Calculated properties

monoclinic Cu2HgSiTeS3 (Cm, No. 8) | r2SCAN+rVV10 | bulk modulus B_0: 73 GPa
tetragonal SrMgO2 (P4/mmm, No. 123) | HSE06 | theoretical band gap: 3.4 eV
MoRh16Pt7 (Cm), (001) surface | r²SCAN | surface energy σ: 2.5 J/m²
orthorhombic Zr3N4 (Pnma, No. 62) | r2SCAN+rVV10 | bulk modulus B_0: 211 GPa; vs expt.: Zr3N4 (cubic (c-Zr3N4), I-43d): bulk modulus = 219 GPa